With harmonic phonons (r²SCAN+U+rVV10, with PBEsol+U's Born charges), we obtain for MoF4 in I4/m a lowest optical phonon frequency at Γ from r2SCAN+U (negative if imaginary) of 64 1/cm, a r2SCAN+U wavenumber of the highest optical mode at Γ excluding the non-analytical term of 728 1/cm, a wavenumber of the softest cell-doubling mode from r²SCAN+U (negative when imaginary) of 37 1/cm, a r2SCAN+U most negative phonon frequency (0 if no imaginary modes) of 0 1/cm, a maximum phonon frequency ω_max calculated with r²SCAN+U of 744 1/cm and a mean phonon wavenumber at the r²SCAN+U level of 298 1/cm. Calculations on SrAcFeTaO6 in No. 4 with harmonic phonons (r²SCAN+U, with PBEsol+U's Born charges) yield a lowest optical phonon frequency at Γ from r2SCAN+U (negative if imaginary) of 65 1/cm, a r2SCAN+U wavenumber of the highest optical mode at Γ excluding the non-analytical term of 781 1/cm, a wavenumber of the softest cell-doubling mode from r²SCAN+U (negative when imaginary) of 41 1/cm, a r2SCAN+U most negative phonon frequency (0 if no imaginary modes) of 0 1/cm, a maximum phonon frequency ω_max calculated with r²SCAN+U of 781 1/cm and a mean phonon wavenumber at the r²SCAN+U level of 298 1/cm.